When the reaction Al-O + H2S → Al-SH + H-O of one molecule with one Al-O bond in LaAlO$_{3}$ (amorphous) (at one 1.8 Å bond picked for a low transition state and for a low product, with the attacked Al bonded to 4 O, and the leaving O to 1 Al and 2 La at angles of 105° and 107° to the bond) is calculated with r²SCAN on r²SCAN+rVV10 geometries (remark: the same calculation in r2SCAN+rVV10 missed its lab check on reaction energies; a learned potential made the glass; other bonds change too; the search is unsure in glasses with a metal; the molecule falls apart with no barrier; the attacked bond doesn't fully break; includes a lasting rearrangement of the glass), the E(product) − E(empty glass) − E(free molecule) is 0.49 eV.
We ran HSE06-D3(BJ)//r²SCAN+rVV10 on the reaction SiH2Cl* → SiH2* + Cl* (decomposition of an adsorbed fragment; the group's Cl moves to a surface Si atom that is three or more bonds from its site, and its Si atom bonds to a surface Si atom that is two bonds from its site) at the two atoms of one dimer (Ge-SiH2Cl and Ge-Cl) on otherwise clean Si(001)-2×1 (2.36 nm² cell) (remark: not checked against measurements; a state with two lone dangling bonds may have a lower, spin-polarized form; the reference surface relaxed to a lower form) and found that its energy of reaction is -0.53 eV.
When the reaction CH3N(CH2)CH2* → CH3N(CH)CH2* + H* on Al-terminated NiAl(100) is calculated with optB88-vdW//rev-vdW-DF2 (remark: not checked against measurements), the ΔE$_{rxn}$ (species adsorbed separately) is -0.10 eV.
When the reaction ZrCl$_{4}$* + SiI$_{3}$* → ZrCl$_{3}$* + SiClI$_{3}$* on ZrSi$_{2}$(021) with Si termination (axis convention c < a < b) is calculated with rev-vdW-DF2 (remark: this method puts whole depositions too far uphill), the ΔE$_{rxn}$ (species adsorbed separately) is 0.92 eV.